Computed values

A surface Si atom (bonded to H and 3 Si; 1.7 Å below the surface's top heavy atom; one of 4 alike) of Si(100)-(2×1), with one NH2 and one H on each dimer, and every NH2 on the same side of the row was studied in r2SCAN ΔSCF on r2SCAN+rVV10 geometries, where its Si 2p3/2 ionization potential (IP, relative to vacuum, aligned to one experimental line) equals 103.53 eV, its Si 2p3/2 relative binding energy (substrate line set to zero) equals 0.28 eV, its Si 2p3/2 initial-state shift vs. the substrate line equals 0.02 eV and its Si 2p3/2 final-state shift vs. the substrate line equals 0.26 eV.